Computed values

compound, case, method, remark, log₁₀ of the forward reaction rate (s⁻¹) including zero-point energy at 125 °C, log₁₀ of the forward reaction rate (s⁻¹) including zero-point energy at 400 °C, log10(k_rev/s⁻¹) with zero-point energy correction at 125 °C, log10(k_rev/s⁻¹) with zero-point energy correction at 400 °C
germanium dangling bond back-bonded to three germanium atoms near the interface of HfO2 with Ge(001), "0.7 Å into the Ge from interface 2, the lower (001) face of Ge against HfO2, total charge 0, reaction: Ge-H + H2O → Ge-OH + H2", r2SCAN+rVV10 + transition-state theory with a kT/h prefactor, one path at one site in one model; may include a change elsewhere in the stack; not checked against measurements, -2.6, 4.0, -7.8, 0.9
intact Si–O bond close to the SiO2/polar-face 4H-SiC interface in model 3, "0.2 Å into the amorphous SiO2 from interface 1, the Si face, (0001), of 4H-SiC against SiO2, total charge 0, reaction: Si-O + H2 → Si-H + H-O", HSE06 + transition-state theory with a kT/h prefactor, one path at one site in one model; not checked against measurements, -13.1, -2.2, -9.6, -0.1
O DB with two Hf back bonds near the amorphous HfO2/monolayer MoS2 interface, "1.2 Å into the amorphous HfO2 from interface 1, total charge 0, reaction: O-H + H′2 → O-H′ + HH′", HISS + transition-state theory with a kT/h prefactor, one path at one site in one model; not checked against measurements, -3.9, 3.2, -3.9, 3.2
Si dangling bond bonded to two O atoms and one Si atom near the interface between SiO2 and Si(001) in model 2, "0.9 Å into the amorphous SiO2 from interface 1, total charge 0, reaction: Si-Cl + H2O → Si-OH + HCl", r2SCAN+rVV10 + transition-state theory with a kT/h prefactor, one path at one site in one model; not checked against measurements, -4.5, 2.8, -8.5, 0.5